Calculated properties

According to B3LYP-D4/C-PCM, Sn-O hydrolysis TS in water, Sn(OH)3-OSn(OH)3 cluster model of SnO2 (3 further explicit waters, in pure water, hydrolysis; at this point: Sn-O breaks) has an imaginary frequency magnitude of 76 1/cm.
At the BEEF-vdW on rev-vdW-DF2 geometries level, an ordered monolayer of the carboxylic acid C11H5F17O2 (R-COOH → RCOO* + ½ H2, R = 1H,1H,2H,2H-perfluorodecyl) on bare NiAl(110) (2.47 molecules per nm², 2 per cell) (remark: not checked against measurements) shows a SAM formation energy per molecule vs the unfunctionalized surface and gas-phase precursor (negative if exothermic) of -2.18 eV and a work function of the bare surface of 4.88 eV.
According to PBEsol on HSE06 geometries, a pair made of a hafnium atom occupying an aluminum lattice site and a lanthanum atom occupying an aluminum lattice site (Hf_Al–La_Al) in corundum (aluminum oxide) (charge 0, spin 1/2, about C3 symmetry, nucleus: O with 3 Al at 1.80 to 1.94 Å and 1 La at 2.16 Å, 4.05 Å from the atom with the most spin, mean of 3 alike) has an a_iso(¹⁷O) of -2.64 MHz, an anisotropic ¹⁷O hyperfine coupling constant b (A∥ = a + 2b) of -0.75 MHz, a ¹⁷O C_Q of 3.76 MHz and a spin-up minus spin-down electron count in the atom's Voronoi cell of 0.006 electrons.
According to rev-vdW-DF2, SiH3CH2CHCH2 on Co/Si-terminated CoSi2(110) (remark: this method missed its lab check) has an E_ad (negative = bound) of -1.37 eV and a formation energy w.r.t. CH4(g) + SiH4(g) + H2(g) of 1.67 eV.
According to DFT (r2SCAN), B on C's site in 3C-SiC [F-43m] (net spin 1 μB at charge 0 and 0 μB at charge -1) (remark: such values missed their lab check) has an effective vibrational quantum ħΩ at charge 0 along the generalized coordinate Q between charge states 0 and -1 of 53 meV, a Franck–Condon relaxation energy in charge state -1 after a vertical transition from charge state 0 of 0.32 eV, a Huang–Rhys factor in charge state -1, starting from the geometry of charge state 0 of 4.4, an effective vibrational quantum ħΩ at charge -1 along the generalized coordinate Q between charge states 0 and -1 of 65 meV and a photoluminescence linewidth at 0 K for recombination of a conduction-band electron with the defect in charge state 0 of 0.40 eV.
According to DFT (r2SCAN), a Ga atom (bonded to 4 O at 1.81 to 1.88 Å) in amorphous Ga-Zn oxide (Ga:Zn = 1:2) (defect-free, quenched sample 5) (remark: such values missed their lab check; a learned potential made the glass) has a ⁷¹Ga quadrupole coupling constant (C_Q) of -11.5 MHz and a quadrupole asymmetry parameter η of 0.89.
At the HISS level, Se substituted for the threefold N of a dangling bond backed by two Si and one Ga, near the interface of Si3N4 with the polar faces of Al0.25Ga0.75N (amorphous Si3N4 on Al0.25Ga0.75N(0001) (metal polarity), interface 1, 1.4 Å into the Si3N4) (remark: one site in one model; shallow levels aren't counted; the carrier is trapped on other atoms nearby) shows an equilibrium charge state with E_F = E_VBM of Al0.25Ga0.75N of 1 e and a q (E_F at Al0.25Ga0.75N CBM) of 0.00 e.
At the r2SCAN+rVV10 level, 2.0 HCl nm⁻² on initially bare Si(111) with the (2×2) adatom–rest-atom reconstruction (1.53 nm² supercell) (remark: a rebuilt layer, which a real surface needn't reach; from a provisional projection) shows a mean Cl-Si ICOHP for added chlorine bonded to 1 Si of -7.04 eV and a ⟨ICOBI⟩(Cl–Si), added Cl, CN_Si = 1 of 0.86.